Computed values

[r2SCAN] Y2WO6 (space group P2/c), (013) surface, ending in half a plane of O over O: outward displacement of the outermost O atoms relative to the slab centre = 0.18 angstrom
[HSE06] monoclinic HfO2 (space group P21/c), La on Hf's site next to Si on Hf's site (remark: the host may rearrange around La_Hf–Si_Hf(+2)): metastable (+2/+1) charge transition level above the VBM = 0.35 eV, metastable (+2/+1) charge transition level below the CBM = 5.34 eV
[r2SCAN+rVV10] BaSrAs2 (space group P-62m), (10-10) surface, ending in Ba over 2 As, from the bulk band edges: EA = 2.44 eV
[r2SCAN+rVV10] SrAg2Te2 (space group P-3m1), (10-12) surface, ending in Te over Ag: mean of the two principal surface stresses (tension positive) = 0.2 N/m
[HSE06] La2O3, Fe migration by the interstitial mechanism, hexagonal, charge +1, unpaired electrons: 3 (remark: this method missed its lab check): (0 0 1) in-plane migration barrier = 0.77 eV
[DD-RSH-CAM] Sr2ZnO3 (space group Pnma, no. 62), strontium-site lanthanum (La(Sr)), 4c site (0.09, 0.25, 0.22): (+1/0) charge transition level above the VBM = 5.75 eV, donor ionization energy (+1/0) = 0.03 eV
[r2SCAN+rVV10] InGaS3 (space group Cmc21, no. 36): mean atomic volume = 22.3 Å^3/atom
[HSE06] monoclinic CoC2O4·2H2O(2 0 -1) surface, top layer CoC2O4, then 2 H, from the bulk band edges: EA = 2.52 eV
[r2SCAN+U] MnSiO3 (space group Pbcn), (110) surface, ending in O over Mn: magnetic moment within the atomic spheres of the uppermost Mn atoms = 4.03 μB
[r2SCAN with HSE06 band edges] α-quartz SiO2 (space group P3221), Sb on Si's site: unpaired-electron count n_unp at a net charge of +1 = 0.00, unpaired-electron count n_unp at a net charge of 0 = 1, unpaired-electron count n_unp at a net charge of -1 = 0.00
[r2SCAN with HSE06 band edges] Zn2SnSiAs4 (space group I-4, no. 82), tin-site antimony (Sb(Sn)): (+1/0) charge transition level above the VBM = 1.05 eV, donor ionization energy (+1/0) = 0.31 eV
[HSE06] CsPb(CO3)F(10-11) surface (space group P-6m2, no. 187), top layer 2 O, then C, from the bulk band edges: E_vac − E_VBM = 6.07 eV